Simulation summary

Q: What does r2SCAN on HSE06 geometries give for Fe replacing Sn (Fe_Sn) in rutile tin dioxide (charge -1, spin 5/2, about D2h symmetry, nucleus: Fe with 6 O at 2.04 to 2.05 Å, part of the defect and with the most spin)?
A: The net spin on the atom (in its Voronoi cell) is 4.230 electrons.

Q: What does DD-PBE0 on HSE06 geometries give for C replacing O (C_O) in quartz (silica) [P3₂21] (charge 0, spin 1, about C1 symmetry, nucleus: Si with 3 O at 1.61 to 1.62 Å and 1 C at 1.79 Å, 1.79 Å from the atom with the most spin, the higher in isotropic coupling's size of 2 such)?
A: The net spin on the atom (in its Voronoi cell) is 0.043 electrons.

Q: What does r2SCAN on HSE06 geometries give for the F–vacancy complex (F_O–Vac_N) in sinoite (disilicon dinitride oxide) (charge -1, spin 1/2, about C1 symmetry, nucleus: Si with 1 O at 1.64 Å, 2 N at 1.74 to 1.76 Å and 1 Si at 2.52 Å, 3.6 Å from the atom with the most spin)?
A: The net spin on the atom (in its Voronoi cell) is 0.093 electrons.

Q: What does r2SCAN on HSE06 geometries give for Cu replacing Si (Cu_Si) in zinc blende Si₀.₅Ge₀.₅ [F-43m] (an ordered alloy, charge 0, spin 1/2, about Cs symmetry, nucleus: Si with 4 Ge at 2.40 Å, 6.07 Å from the atom with the most spin) (remark: not the lowest state that a search found; not HSE06's ground state; probably depends on the cell's size; a mean over unlike nuclei or directions; sensitive to the k-mesh)?
A: The net spin on the atom (in its Voronoi cell) is 0.015 electrons.

Task: estimate the PBEsol on HSE06 geometries result for the C–Co complex (C_Si–Coᵢ) in diamond cubic silicon (charge 0, spin 1/2, about C2v symmetry, nucleus: Si with 1 C at 1.99 Å, 1 Co at 2.37 Å and 3 Si at 2.44 to 2.46 Å, 2.37 Å from the atom with the most spin, mean of 2 alike).
Answer: net spin on the atom (in its Voronoi cell) 0.027 electrons

Q: What does DD-PBE0 on HSE06 geometries give for an O vacancy defect (Vac_O) in zircon-type hafnium silicate (charge +1, spin 1/2, about Cs symmetry, nucleus: Hf with 7 O at 2.06 to 2.22 Å, 3.12 Å from the atom with the most spin) (remark: this charge is never the stable one)?
A: The net spin on the atom (in its Voronoi cell) is 0.037 electrons.

Task: estimate the PBEsol on HSE06 geometries result for the Cl–vacancy complex (Cl_C–Vac_C) in 4H-silicon carbide [P6₃mc] (4H polytype, charge +2, spin 1/2, on the quasi-cubic site of C and the quasi-cubic site of C, about C1 symmetry, nucleus: Si with 3 C at 1.87 to 1.91 Å and 1 Si at 2.62 Å, 3.2 Å from the atom with the most spin).
Answer: net spin on the atom (in its Voronoi cell) 0.164 electrons

Q: What does r2SCAN on HSE06 geometries give for the C–H complex (C_O–Hᵢ) in ordered Hf₀.₅Zr₀.₅O₂ [Pc] (polar orthorhombic phase, Hf and Zr in alternate (001) planes, charge 0, spin 1/2, on the O site with 2 Hf and 1 Zr at a mean 2.11 Å, about C1 symmetry, nucleus: C with 1 H at 1.10 Å, 2 Hf at 2.15 to 2.29 Å and 1 Zr at 2.30 Å, part of the defect and with the most spin) (remark: this charge is never the stable one)?
A: The net spin on the atom (in its Voronoi cell) is 0.647 electrons.